A Pr-for-Mg substitution in zincblende magnesium telluride (growth conditions giving the lowest defect formation energy) was studied in r2SCAN+rVV10 with HSE06 band edges (remark: further charges may be stable), where its E_f(q = +1, E_F = E_VBM) equals -0.65 eV, its E_f(q = 0, E_F = E_VBM) equals 1.84 eV, its E_f(q = -1, E_F = E_VBM) equals 5.44 eV and its E_f(q = -2, E_F = E_VBM) equals 9.27 eV. N on S's site in cinnabar (HgS) [P3221] (in the growth that favours it most) was studied in r2SCAN+rVV10 with HSE06 band edges, where its E_f(q = +3, E_F = E_VBM) equals 2.63 eV, its E_f(q = +2, E_F = E_VBM) equals 2.56 eV, its E_f(q = +1, E_F = E_VBM) equals 3.11 eV, its E_f(q = 0, E_F = E_VBM) equals 4.07 eV and its E_f(q = -1, E_F = E_VBM) equals 5.05 eV. A vacant F site in HoNaRb2F6 [I4/m] (crystallographic site 4e at (0, 0, 0.26), synthesis conditions most favoring the defect) was studied in r2SCAN with HSE06 band edges, where its E_f(q = +1, E_F = E_VBM) equals -6.04 eV, its E_f(q = 0, E_F = E_VBM) equals 0.99 eV and its E_f(q = -1, E_F = E_VBM) equals 9.50 eV. A vacant Be site in chalcopyrite BeSiP2 (growth conditions giving the lowest defect formation energy) was studied in r2SCAN with HSE06 band edges (remark: further charges may be stable), where its E_f(q = +2, E_F = E_VBM) equals 1.90 eV, its E_f(q = +1, E_F = E_VBM) equals 2.64 eV and its E_f(q = -2, E_F = E_VBM) equals 4.28 eV. A vacant Sb site in CuCaSb [P63/mmc] (growth conditions giving the lowest defect formation energy) was studied in r2SCAN with HSE06 band edges (remark: further charges may be stable), where its E_f(q = -1, E_F = E_VBM) equals 1.77 eV, its E_f(q = -2, E_F = E_VBM) equals 1.94 eV and its E_f(q = -3, E_F = E_VBM) equals 2.63 eV. Interstitial S in ordered SnTe0.5S1.5 [C2/m] (growth conditions giving the lowest defect formation energy) was studied in r2SCAN+rVV10 with HSE06 band edges (remark: further charges may be stable), where its E_f(q = 0, E_F = E_VBM) equals 0.92 eV. A P-on-As antisite in Ca8AsP3I4 [R-3m] (growth conditions giving the lowest defect formation energy) was studied in r2SCAN+rVV10 with HSE06 band edges, where its E_f(q = 0, E_F = E_VBM) equals 0.01 eV. Within r2SCAN with HSE06 band edges, H at an interstitial site in Mo2Sr5N7 [P-1] (growth conditions giving the lowest defect formation energy) is found to have an E_f(q = +1, E_F = E_VBM) of 0.14 eV and an E_f(q = -1, E_F = E_VBM) of 2.01 eV.